| Compound | Method | Remark | Result |
|---|---|---|---|
| Cu₂O with Na impurities at 10^16.1 cm⁻³, grown at 1100 °C under conditions corresponding to 1 on a scale from anion-poor (0) to anion-rich (1) | Our DFT code (r²SCAN) | - | acceptor transition level relative to the VBM 0.145 eV; log₁₀(compensating charge density/cm⁻³) 17.31 |
| cubic BN, doped with 10^18.8 cm⁻³ Be, grown at 1700 °C with anion share 1 | HSE (25% exact exchange, 33% in cubic BN) | - | acceptor transition level relative to the VBM 0.251 eV |
| gallium-doped GeO₂ with a dopant concentration of 10^15 cm⁻³, annealed at 1025 °C after growth at 1150 °C, an anion share of 1 and a hydrogen partial pressure of 10^0 bar | VASP (PBEsol with hybrid band edges) | hydrogen from H2 or its compound with the anion, whichever gives it the lower chemical potential | acceptor transition level relative to the VBM 0.178 eV |
| magnesium-doped c-GaN with a doping level of 10^16.5 cm⁻³, grown in 10^−1 bar of hydrogen at 1200 °C (anion share 1) and post-annealed at 900 °C | HSE (33% exact exchange) | hydrogen from H2 or its compound with the anion, whichever gives it the lower chemical potential | acceptor transition level relative to the VBM 0.351 eV |
| GaP, doped with 10^17.6 cm⁻³ Zn, grown at 900 °C with anion share 0.3 and 10^−2 bar of hydrogen, annealed at 500 °C | HSE (33% exact exchange) with charged-cell correction | - | acceptor transition level relative to the VBM 0.0474 eV |
| zinc-doped GaSb (10^20.7 cm⁻³) codoped with tellurium (10^20 cm⁻³) and grown at T = 700 °C with anion share 0.85 | Our DFT code (r²SCAN) | - | acceptor transition level relative to the VBM 0.0106 eV; log10 concentration at the solubility limit (at./cm³) 20.87 |
| solid solution of 20 mol% AlP in GaP, Be-doped at a level of 10^17.72 cm⁻³, grown under hydrogen (10^−1 bar, 1000 °C, anion share 0.45) and thermally annealed at 550 °C | HSE (33% exact exchange) with charged-cell correction | - | acceptor transition level relative to the VBM 0.0512 eV |
| niobium-doped WSe₂ with a dopant concentration of 10^20.6 cm⁻³, annealed at 700 °C after growth at 1100 °C, an anion share of 0.6 and a hydrogen partial pressure of 10^0 bar | HSE06 with charged-cell correction | - | acceptor transition level relative to the VBM 0.139 eV |
| SnS with Na impurities at 10^18.6 cm⁻³, grown at 400 °C under conditions corresponding to 0.9 on a scale from anion-poor (0) to anion-rich (1) | HSE (33% exact exchange) | - | acceptor transition level relative to the VBM 0.00140 eV |
| BAs–BP alloy (25% BP) doped with Si to 10^17.44 cm⁻³ and grown at 900 °C at anion share 0 | HSE (25% exact exchange, 33% in cubic BN) | - | acceptor transition level relative to the VBM 0.0573 eV |
| GaAs with Be impurities at 10^20.6 cm⁻³, grown at 900 °C under conditions corresponding to 0.65 on a scale from anion-poor (0) to anion-rich (1) | HSE (33% exact exchange) with PBEsol spin-orbit shift | - | acceptor transition level relative to the VBM 0.0205 eV |
| GaAs with 40% AlAs, doped with 10^18.2 cm⁻³ Mg, grown at 500 °C with anion share 0.85 and 10^−1 bar of hydrogen, annealed at 400 °C | HSE (33% exact exchange) with PBEsol spin-orbit shift | - | acceptor transition level relative to the VBM 0.0418 eV |
| GaAs with Zn impurities at 10^17.65 cm⁻³, grown at 800 °C under conditions corresponding to 1 on a scale from anion-poor (0) to anion-rich (1) | HSE (33% exact exchange) with PBEsol spin-orbit shift | - | acceptor transition level relative to the VBM 0.0236 eV |
| 1200 °C-grown Si with 10^19/cm³ B doping | HSE (25% exact exchange in Si, 33% in Ge) | - | acceptor transition level relative to the VBM 0.0283 eV |
| InP with Zn impurities at 10^16.72 cm⁻³, grown at 850 °C under conditions corresponding to 0.48 on a scale from anion-poor (0) to anion-rich (1) | HSE (33% exact exchange) with charged-cell correction | - | acceptor transition level relative to the VBM 0.0341 eV |
| ZnTe, doped with 10^17.5 cm⁻³ P, grown at 500 °C with anion share 0.6 | HSE (33% exact exchange) with PBEsol spin-orbit shift | - | acceptor transition level relative to the VBM 0.0447 eV |
| AlN–GaN alloy (6% GaN) doped with Mg to 10^16.2 cm⁻³ and grown at 1200 °C at anion share 1 | HSE (33% exact exchange) | - | acceptor transition level relative to the VBM 0.882 eV |
| 4H-SiC, doped with 10^20.4 cm⁻³ Al, grown at 2200 °C with anion share 0.9 and 10^−1 bar of hydrogen | HSE06 with charged-cell correction | hydrogen from H2 or its compound with the anion, whichever gives it the lower chemical potential | acceptor transition level relative to the VBM 0.213 eV |